First-principles data

According to r2SCAN, a (112̄0)-cut slab of La₂PdCuO₆ (about 8 Å thick, with Se for the outermost O) (remark: doubtful: a missing or small moment may come from starting with too little spin, or none) has a work function of 6.51 eV. At the r2SCAN level, a (001)-oriented Au₃Cu₂ surface (Immm, No. 71) (7.5 Å film) shows a work function of 4.84 eV. At the TASK level, a (001)-oriented Sc₂Ti₂Sn₂N surface (I4/mmm, No. 139) (14.7 Å film) shows a work function of 2.96 eV. At the BEEF-vdW level, a (110)-cut slab of Pt₃Ag₇ (about 9 Å thick ({111} on the underlying cubic axes)) shows a work function of 5.02 eV. At the LDA level, a (010)-oriented Ca₃Ag₂Ge₄ surface (C2/m, No. 12) (6.5 Å film) shows a work function of 4.01 eV. At the r²SCAN+SOC level, a (100)-oriented MgHfBi surface (P4/nmm, No. 129) (6.5 Å film) shows a work function of 3.91 eV. At the HSEsol level, the (100) surface of ScCo4Sn2Ge4 (I-42m) (9.7 Å film) shows a work function of 4.66 eV. At the PBEsol level, a (112̄0)-oriented W₂RuIr₄Cu surface (P3m1, No. 156) (6.8 Å film) shows a work function of 4.66 eV. At the PBEsol level, a (010)-oriented Ta₂NbAsP₂ surface (Amm2, No. 38) (14.9 Å film) shows a work function of 4.20 eV. According to HSE06, a (110)-cut slab of MgScAu₂ (about 9 Å thick, with Ag for the outermost Au) has a work function of 3.74 eV. At the WC level, a (101̄0)-oriented Ca₃Au₂AgIn₃ surface (P6̄2m, No. 189) (20.5 Å film) shows a work function of 2.61 eV. At the r2SCAN level, a (100)-oriented HfPd₂Cu surface (I4/mmm, No. 139) (7.9 Å film) shows a work function of 4.28 eV. According to r²SCAN-L, a (100)-oriented LuCu₂Si₂ surface (I4/mmm, No. 139) (7.7 Å film) has a work function of 4.26 eV. At the r²SCAN+rVV10 level, a (001)-oriented Ti₄In₂C surface (I4₁/amd, No. 141) (19.1 Å film) shows a work function of 4.17 eV. According to HSE06, a (110)-oriented Sc₅IrIn₄ surface (P4/mmm, No. 123) (8.9 Å film) (remark: doubtful) has a work function of 3.93 eV. At the BEEF-vdW level, a (110)-oriented TiPd₂Zn₃ surface (P4mm, No. 99) (9.0 Å film) shows a work function of 4.66 eV. According to r²SCAN+rVV10, a (112̄0)-oriented MgNi₄P₂ surface (R3̄m, No. 166) (3.8 Å film) has a work function of 4.43 eV. According to HSE06, a (010)-oriented IrCoNiAl₃ surface (Amm2, No. 38) (8.2 Å film) (remark: doubtful) has a work function of 4.84 eV. At the r2SCAN level, the (001) surface of Pd3AuCu (C2/c) (8.9 Å film) shows a work function of 5.21 eV. According to MVS, the (110) surface of PtPd8As2 (C2/m) (11.5 Å film) has a work function of 4.61 eV. At the N12 level, Se substituting for P in a sheet of GeP (1 in 24) (remark: doubtful) shows a work function of 4.10 eV. According to HSE06, the (100) surface of ZrMnPt2 (I-4m2) (3.9 Å film) has a work function of 3.07 eV. At the PBEsol level, a (110)-oriented V₄MnAl surface (P4/mmm, No. 123) (8.4 Å film) shows a work function of 4.75 eV. At the r²SCAN+SOC level, a (112̄0)-oriented BaIr surface (P6₃/mmc, No. 194) (10.5 Å film) shows a work function of 2.39 eV. At the PBEsol level, a (112̄0)-oriented Nb₄B₂SnAs surface (P6̄m2, No. 187) (5.0 Å film) shows a work function of 4.08 eV. According to optB88-vdW, the (110) surface of TiNb2Cu (P4mm) (4.6 Å film) has a work function of 4.06 eV. At the mBEEF level, a (110) film of Ti2MoAl (about 14 Å thick, with Ta for the outermost Ti) shows a work function of 4.96 eV. At the HISS level, a (112̄0)-oriented CaNbO₃ surface (R3c, No. 161) (8.3 Å film) shows a work function of 3.23 eV. According to LDA, a sheet of 2H-MoSSe (P63mc) (4 layers) (remark: doubtful) has a work function of 6.06 eV. According to rev-vdW-DF2, a (101) film of Mg5Zr4 (about 8 Å thick ({103} on the underlying tetragonal axes), with In for the outermost Mg) has a work function of 4.17 eV. At the HSE06 level, a (100)-oriented CaTiIr₂Ge surface (I4̄m2, No. 119) (6.0 Å film) shows a work function of 3.69 eV. At the HSE06 level, a (101̄0)-oriented Mg₆AuBi₂ surface (P6̄2m, No. 189) (19.8 Å film) (remark: doubtful) shows a work function of 3.76 eV.